Calculated properties

## delafossite LaCuO2 (R-3m)
B3LYP results
remark: the highest of several in any direction
LO phonon at Γ: 681 cm⁻¹

## scheelite-type barium molybdate (No. 88)
DFT-PBEsol results
remark: the highest of several in any direction
LO phonon at Γ: 899 cm⁻¹

## 1T-platinum disulfide
r2SCAN0 results
remark: the highest of several in any direction
LO phonon at Γ: 356 cm⁻¹

## manganese(II,III) oxide (No. 141)
revPBE+D3 results
remark: D3 may have made this false; the highest of several in any direction
LO phonon at Γ: 620 cm⁻¹

## gahnite (zinc aluminate)
DFT-PBE results
remark: the highest of several
LO phonon at Γ: 787 cm⁻¹

## rutile magnesium fluoride (No. 136)
B3LYP results
remark: the highest of several in any direction
LO phonon at Γ: 609 cm⁻¹

## tetragonal Na3SbS4 (P-421c)
PBE+D3 results
remark: the highest of several in any direction
LO phonon at Γ: 389 cm⁻¹

## EuF2 (Fm-3m)
vdW-DF-cx results
remark: the same as its TO mode, since it is a metal in this method
LO phonon at Γ: 174 cm⁻¹
measured: zone-centre LO phonon 347 cm⁻¹ (fluorite, 298 K)